{"formula": "single Ru adatom on the Mo_0.75Ag_0.25 top layer of Mo(110)", "xc": "r2SCAN+rVV10", "remark": "not checked against measurements; the adatom is metastable, as it's lower once it enters or rearranges the surface; the added element's arrangement is assumed", "minimum activation energy for surface diffusion by hopping [eV]": 1.794, "exchange diffusion barrier with a surface atom [eV]": 1.403}
{"formula": "Mo on Cu(111)-supported pseudomorphic bilayer Zn (one adatom)", "xc": "r2SCAN+rVV10", "remark": "not checked against measurements; the adatom is metastable, as it's lower once it enters or rearranges the surface; functionals disagree on its spin; the added element's arrangement is assumed", "minimum activation energy for surface diffusion by hopping [eV]": 0.079}
{"formula": "one Mo atom adsorbed on (2×1)-O/W(110) with 1/2 ML O at 3-fold hollow sites", "xc": "rev-vdW-DF2", "remark": "the same calculation in r2SCAN+rVV10 missed its lab check on barriers; the adatom is metastable, as it's lower once it enters or rearranges the surface; it may sink or react before it hops", "minimum activation energy for surface diffusion by hopping [eV]": 1.049, "Ea for hopping along the second-fastest diffusion direction [eV]": 1.578}
{"formula": "single Co adatom on 1 ML pseudomorphic Ir/Ru(0001)", "xc": "DFT (PBEsol)", "remark": "not checked against measurements; the added element's arrangement is assumed", "minimum activation energy for surface diffusion by hopping [eV]": 0.300}
{"formula": "single Mo adatom on the Ta_0.75Bi_0.25 top layer of Ta(110)", "xc": "RPBE", "remark": "not checked against measurements; the search for paths was incomplete; a lower route may have been missed; the adatom is metastable, as it's lower once it enters or rearranges the surface; it may sink or react before it hops; the adatom is partly embedded, or the surface buckles under it; the added element's arrangement is assumed", "minimum activation energy for surface diffusion by hopping [eV]": 0.899, "exchange diffusion barrier with a surface atom [eV]": 0.147}
{"formula": "Pt_1 on monolayer MoS₂", "xc": "r2SCAN+rVV10", "remark": "this method missed its lab check on barriers", "minimum activation energy for surface diffusion by hopping [eV]": 0.653}